DFT results

a Ge dangling bond (backed by three O) with added O near the interface of GeO2 on Ge(001), 3.6 Å into the amorphous GeO2 from interface 2 by r2SCAN meta-GGA (remark: one site in one model; shallow levels aren't counted; a lower structure may be missing; the passivant also bonds to other atoms; its rebonding leaves an atom further out short of a bond) → stable charge with the Fermi level at the VBM of Ge 1 e, stable charge with the Fermi level at the CBM of Ge -1 e